DFT results

formula; space group; system; theory; arsenic-75 quadrupolar coupling constant C_Q [MHz]; integrated spin magnetization in the atom's Voronoi volume [electrons]
gallium monoarsenide; -; missing Ga atom neighboring a S-for-As substitution (VGa–SAs), charge -1, spin 1/2, about Cs symmetry, nucleus: As with 3 Ga at 2.43 to 2.47 Å, with the most spin, mean of 2 alike; PBEsol on HSE06 geometries; 32.8; 0.188
gallium mononitride; -; P-for-N substitution neighboring an As-for-N substitution (PN–AsN), charge +1, spin 1/2, about C1 symmetry, nucleus: As with 4 Ga at 2.29 to 2.35 Å, part of the defect and with the most spin; DD-PBE0 on HSE06 geometries; 163; 0.294
C; Fd-3m; As on C's site next to N on C's site, charge +1, spin 1/2, about Cs symmetry, nucleus: As with 1 N at 1.71 Å and 3 C at 1.77 to 1.78 Å, part of the defect, 2.71 Å from the atom with the most spin; DD-PBE0 on HSE06 geometries; 110; 0.005
4H-carborundum; -; vanadium-for-Si substitution neighboring an As-for-Si substitution, 4H polytype, charge +1, spin 1/2, on the hexagonal site of Si and the quasi-cubic site of Si, about Cs symmetry, nucleus: As with 4 C at 1.91 to 1.93 Å, part of the defect, 3.17 Å from the atom with the most spin; r²SCAN on HSE06 geometries; -11.6; 0.019